| Compound | System | Theory | Remark | Activation barrier (from the adsorbed state) [eV] | Transition-state energy (relative to the separated reactants) [eV] | Reverse barrier [eV] | Overall barrier (largest rise from any state to a later one) [eV] |
|---|---|---|---|---|---|---|---|
| α-cristobalite SiO2(101) surface with a coverage of 4.9 Cl/nm² | etch step (*O)3SiCl + HCl(g) → (*O)2SiCl2 + *OH (HCl breaking the Si-O back bond), in-plane cell area of 1.63 nm² | HSE06-D3(BJ)//r²SCAN+rVV10 | r2SCAN+rVV10 missed its lab check on barriers | 1.65 | 1.46 | 0.64 | 1.65 |